{"compound": "methyl-functionalized amorphous SiO2 (model of SiOCH) with 2.8 Si-CH3/nm² and 1.4 OH/nm²", "system": "reaction [C5H9O2]* + Ru(EtCp)2 → EtCp* + [C5H9O2]Ru(EtCp) (Ru(EtCp)2 = bis(ethylcyclopentadienyl)ruthenium) at a full inhibitor layer of pivalic acid (bound by tBuCOOH + OH* → C5H9O2* + H2O; 0.7 per nm²), 1.45 nm² surface unit cell", "method": "rev-vdW-DF2//r2SCAN+rVV10", "remark": "not checked against measurements; one patch of a glass that a learned potential made; the slab may have a lower form", "ΔE_rxn (separated reactants → separated products) [eV]": 2.74}
{"compound": "Ru(0001) surface covered by disordered RuO2 with 3.8 OH/nm² (Ru native-oxide model)", "system": "reaction O-H* + RuO4 → O-RuO3(OH)*, 1.57 nm² surface unit cell", "method": "r2SCAN+rVV10", "remark": "not checked against measurements; its electronic state is in doubt; one patch of a glass that a learned potential made; other bonds change too", "annealed-surface reaction energy, separated reactants to adsorbed products [eV]": -3.05}
{"compound": "cyclo[CH(SiH)CHCHCHCH]* ⟶ (Cp)* + SiH* on NiSi2(111) with Si termination", "method": "RPBE//rev-vdW-DF2", "remark": "not checked against measurements", "reaction energy at infinite separation of the adsorbed species [eV]": 0.12}
{"compound": "reaction Ni(CH3N(CH3)CH2C(CH3)O)* → Ni* + CH3N(CH3)CH2C(CH3)O* on Ni-terminated δ-Ni2Si(100) (axes b < a < c)", "method": "optB88-vdW//rev-vdW-DF2", "remark": "this method puts whole depositions too far uphill", "reaction energy at infinite separation of the adsorbed species [eV]": 0.05}
{"compound": "the reaction CH3CHCHCH2* → CH2CHCHCH2* + H* on Ir(111)", "method": "rev-vdW-DF2", "remark": "not checked against measurements", "reaction energy at infinite separation of the adsorbed species [eV]": -0.22}
{"compound": "decomposition of surface-bound CHCCHCHCC to surface-bound CCCHCHCC and hydrogen adatom on Mo(110)", "method": "rev-vdW-DF2", "remark": "not checked against measurements", "reaction energy at infinite separation of the adsorbed species [eV]": 0.05}
{"compound": "reaction tmeda* → CH3N(CH2)CH2CH2N(CH3)CH3* + H* on Al/Ni-terminated NiAl(110)", "system": "tmeda: tetramethylethylenediamine", "method": "rev-vdW-DF2", "remark": "not checked against measurements", "reaction energy at infinite separation of the adsorbed species [eV]": 0.41}
{"compound": "cyclo[CH(O)CHCH2CH2CHCH]* + O* → cyclo[CH(O)CHCH2CHCHCH]* + OH* on Rh(211)", "method": "rev-vdW-DF2", "remark": "not checked against measurements", "reaction energy at infinite separation of the adsorbed species [eV]": -0.66}
{"compound": "Si(100)-(2×1), with one H on each dimer atom", "system": "etch step (*Si)2(*SiH)SiH + F2(g) → (*Si)2SiHF + *SiHF (F2 breaking the Si-Si dimer bond; doped with P; P in place of a subsurface Si, two bonds from the site), 1.18 nm² cell", "method": "RPBE//r2SCAN+rVV10", "remark": "not checked against measurements", "E(product) − E(separated reactants) [eV]": -6.75}
{"compound": "bare TiSi2 (C54) (001)", "system": "reaction HfCp(NMe2)3 → Hf(NMe2)3* + C5H5* (HfCp(NMe2)3 = (cyclopentadienyl)tris(dimethylamido)hafnium), 1.57 nm² surface unit cell", "method": "rev-vdW-DF2//r2SCAN+rVV10", "remark": "not checked against measurements; other bonds change too; the slab has a lower form", "reaction energy before product desorption, relative to the separated reactants [eV]": -2.31}
{"compound": "chlorine-terminated Si(001)-2×1 surface, in-plane strain −3.0% (positive = tensile)", "system": "reaction Sn (second layer) + Si (top layer) → Sn (top layer) + Si (second layer) (direct exchange between the top two layers; the two bonded atoms swap places directly, with no adatom or vacancy to help), surface cell area 2.22 nm²", "method": "r2SCAN+rVV10", "remark": "not checked against measurements", "reaction energy [eV]": -0.10}
{"compound": "the reaction AlH(CH3)2Cl* + Rh(CO)2* → Al(CH3)2Cl* + RhH(CO)2* on Al/Rh-terminated RhAl(110)", "method": "r2SCAN+rVV10//rev-vdW-DF2", "remark": "this method puts whole depositions too far uphill; a bond is so stretched that an adsorbate may be little more than its pieces", "reaction energy at infinite separation of the adsorbed species [eV]": 0.53}